pyrochlore Er$_{2}$Ti$_{2}$O$_{7}$; DFT-HSE06; density 7.18 g/cc; formation energy ΔE$_{cp}$ relative to the most competing phases 5 meV/atom; vs measured: density 7000 kg/m³
Hf (Cm, monoclinic); DFT-r2SCAN; density 13.08 g/cc; atomisation energy per atom 6.23 eV atom⁻¹; N(E$_{F}$) 0.96 per eV per atom; vs measured: Hf (P63/mmc): cohesive energy 618.4 kJ/mol (enthalpy of atomisation at 298 K); Hf (hex, P63/mmc): density 13.1 g/cm³
Sn$_{4}$SbTe$_{2}$ (R$\bar{3}$m, rhombohedral); DFT-r2SCAN; density 5.89 g/cc; formation energy ΔE$_{cp}$ relative to the most competing phases 35 meV/atom; atomisation energy per atom 3.00 eV atom⁻¹; N(E$_{F}$) 0.15 per eV per atom
ZrGe$_{2}$ (Fddd, orthorhombic); DFT-r2SCAN; density 7.24 g/cc; formation energy ΔE$_{cp}$ relative to the most competing phases 90 meV/atom; atomisation energy per atom 5.02 eV atom⁻¹; N(E$_{F}$) 0.33 per eV per atom
Cs12Ag5BiAuTa5Te20Se4 (C2); DFT-r2SCAN; density 5.24 g/cc; formation energy ΔE$_{cp}$ relative to the most competing phases 52 meV/atom; atomisation energy per atom 3.38 eV atom⁻¹
Ti$_{2}$SiC (P6$_{3}$/mmc, hexagonal); DFT-r2SCAN; density 4.36 g/cc; formation energy ΔE$_{cp}$ relative to the most competing phases 35 meV/atom; N(E$_{F}$) 0.37 per eV per atom
Co$_{2}$Zn$_{3}$ (P4$_{1}$32, cubic); DFT-r2SCAN; density 8.40 g/cc; formation energy ΔE$_{cp}$ relative to the most competing phases -23 meV/atom; atomisation energy per atom 2.84 eV atom⁻¹; N(E$_{F}$) 0.46 per eV per atom
Ge3Mo2O12 (P2/m); r²SCAN+rVV10; density 5.54 g/cc; formation energy ΔE$_{cp}$ relative to the most competing phases 98 meV/atom; atomisation energy per atom 5.33 eV atom⁻¹
Na$_{6}$LiAl$_{3}$Ge$_{2}$O$_{12}$ (P1, triclinic); DFT-r2SCAN; density 3.17 g/cc; formation energy ΔE$_{cp}$ relative to the most competing phases 37 meV/atom; atomisation energy per atom 4.90 eV atom⁻¹
Tl$_{2}$Si$_{4}$O$_{9}$ (P6$_{3}$/m, hexagonal); DFT-r2SCAN; density 5.89 g/cc; formation energy ΔE$_{cp}$ relative to the most competing phases 43 meV/atom; atomisation energy per atom 5.79 eV atom⁻¹
Ni$_{3}$Cu$_{6}$Ag$_{2}$Au$_{2}$Al$_{6}$ (I4/mmm, tetragonal); DFT-r2SCAN; density 8.79 g/cc; formation energy ΔE$_{cp}$ relative to the most competing phases 31 meV/atom
NaMg$_{2}$AlTe$_{4}$ (P$\bar{4}$2m, tetragonal); r²SCAN+rVV10; density 3.79 g/cc; formation energy ΔE$_{cp}$ relative to the most competing phases 57 meV/atom; atomisation energy per atom 3.17 eV atom⁻¹